Simulation summary

We ran DFT-LDA on Mg/Sn co-substituted AlN in the layered hexagonal phase, kept flat, with cation-site fractions of 12.5% and 12.5%, respectively (stress-free, Al36Mg6Sn6N48 SQS supercell, one configuration) (remark: not checked against measurements) and found that its lattice constant a is 3.351 Å and its lattice constant c is 4.257 Å.

When Hf0.5Zr0.5O2:Be (Pca2₁, 3.12% cation-site substitution, 1.56% of O sites vacant for charge balance) ((111) growth plane, -2% biaxial strain, disorder represented by a single quasi-random Zr16Hf15BeO63 supercell) is calculated with DFT (PBEsol) (remark: not checked against measurements), the lattice constant a is 5.202 Å, the lattice constant b is 4.997 Å and the lattice constant c is 5.033 Å.

When cation-codoped polar orthorhombic Hf0.5Zr0.5O2 containing Y (12.5% of cation sites) and W (6.25% of cation sites) (stress-free, Hf13Zr13Y4W2O64 SQS supercell, one configuration) is calculated with r²SCAN+rVV10 (remark: not checked against measurements), the lattice constant a is 5.284 Å, the lattice constant b is 5.071 Å and the lattice constant c is 5.093 Å.

When Au3Cd [Pm-3m] is calculated with r2SCAN meta-GGA, the lattice constant a is 4.1618 Å.